DFT results

crystal; space group; system; method; remark; result
C1 Ta2; P-3m1, No. 164; Ir dissolved, rich limits set by the pure elements or spontaneous vacancies, ignoring other compounds; r2SCAN; not checked against measurements; "activation energy for interstitial diffusion at equilibrium under Ta-rich conditions, referenced to the most stable site 7.10 eV; activation energy for interstitial diffusion at equilibrium under C-rich conditions, referenced to the most stable site 8.19 eV"
Pd2 Si1; P-62m, No. 189; In dissolved, rich limits set by the pure elements or spontaneous vacancies, ignoring other compounds; optB86b-vdW on r²SCAN geometries; not checked against measurements; "activation energy for interstitial diffusion at equilibrium under Pd-rich conditions, referenced to the most stable site 4.76 eV; activation energy for interstitial diffusion at equilibrium under Si-rich conditions, referenced to the most stable site 3.10 eV"